First-principles data

formula, space group, theory, DOS at the Fermi level [per eV per atom]
VPd₄Au, Pmmm, r²SCAN, 0.59